When the reaction HCl(g) → HCl(surface, split or whole) on initially clean rutile GeO2(110) with 1.9 adsorbed HCl molecules per nm² (cell area 1.07 nm²) is calculated with rev-vdW-DF2//r²SCAN+rVV10 (remark: not checked against measurements; sensitive to the slab's thickness), the coverage-averaged reaction energy, 0 → this coverage is -1.57 eV and the avg. reaction energy, initial coverage 0.9 nm⁻², final coverage as stated is -1.56 eV.
When HfHF3 + H2 → HfH2F2 + HF (gas-phase protonolysis) is calculated with ωB97X-D3(BJ), the first reactant's reacting Hf–F bond length is 1.90 Å, the Mayer bond index for the Hf-F bond that reacts in the first reactant is 0.99, the Hf Hirshfeld charge (first reactant) is 0.96 e, the length of the H-H bond of the second reactant that undergoes reaction is 0.76 Å and the second-reactant H–H Mayer bond order for the bond that reacts is 1.00.
We ran HSE06 on B on Si's site next to Mg on Si's site in 4H-SiC [P63mc] (4H polytype, charge -1, spin 1, on the quasi-cubic site of Si and the quasi-cubic site of Si, about C1 symmetry, nucleus: Si with 4 C at 1.87 to 1.91 Å, 1.89 Å from the atom with the most spin) (remark: the ground state is unsure; the isotropic part lacks core polarization) and found that its weakest principal silicon-29 hyperfine coupling is 14.1 MHz, its median-magnitude eigenvalue of A(²⁹Si) is 15.3 MHz and its largest-magnitude principal value of the ²⁹Si hyperfine tensor is 16.0 MHz.
We ran rev-vdW-DF2 on the band of the rock of SiH2 bonded to two O (mixed with the skeletal bend at SiH2 bonded to two O; one mode per cell) at the reacting site after the step O-SiH2(NEt2)* + H2O → O-SiH2(OH)* + HNEt2 (earlier: SiH2(NEt2)2 binds at O-H and loses NEt2 as HNEt2) on a-InGaZnO4 surface at a coverage of 6.9 OH/nm² (simulation cell of 1.2 nm²) (remark: such values missed their lab check in r2SCAN+rVV10; one small patch, and a learned potential made the glass; the product may have lower forms) and found that its wave number (harmonic) is 709 cm-1.